Fe3MnCo2 [Cmmm] by PBEsol+DMFT → largest local d moment surviving at long times in the paramagnet 0.937 μB, largest instantaneous d-shell magnetic moment 2.276 μB, effective mass enhancement 2.072